At the r2SCAN+rVV10 level, Ag3Au3Ge10P12 (R3m, No. 160) shows a shear modulus of 43 GPa and a Young's modulus (Y) of 110 GPa.
At the r²SCAN level, MoSiC2 (R3m, No. 160) shows a shear modulus of 166 GPa and a Young's modulus (Y) of 414 GPa.
At the r²SCAN level, LuCl (P-6m2) shows a shear modulus of 38 GPa and a Young's modulus (Y) of 92 GPa.
At the r²SCAN level, Ag2AlBO4 (I-4, No. 82) shows a shear modulus of 46 GPa and a Young's modulus (Y) of 127 GPa.